Calculations on thallium copper zirconium sulfide (Tl2Cu2ZrS4) in C2/m, no. 12 with r2SCAN yield a D_calc of 6.56 g/cm^3, a ΔE vs. competing phases of 3 meV atom⁻¹ and a cohesive energy (E_coh) of 4.18 eV per atom.
Calculations on lithium lanthanum antimonide (LiLaSb2) in P4/nmm, no. 129 with r2SCAN yield a D_calc of 6.00 g/cm^3, a ΔE vs. competing phases of -28 meV atom⁻¹, a cohesive energy (E_coh) of 3.71 eV per atom and a D(EF) of 0.18 per eV per atom.
With r2SCAN, we obtain for platinum nickel germanide (Pt2NiGe) in Fmmm, no. 69 a D_calc of 15.60 g/cm^3, a ΔE vs. competing phases of 16 meV atom⁻¹, a cohesive energy (E_coh) of 5.29 eV per atom and a D(EF) of 0.25 per eV per atom.
Calculations on KHgSb in P63/mmc with r2SCAN yield a D_calc of 5.78 g/cm^3, a ΔE vs. competing phases of -56 meV atom⁻¹, a cohesive energy (E_coh) of 1.75 eV per atom and a D(EF) of 0.03 per eV per atom.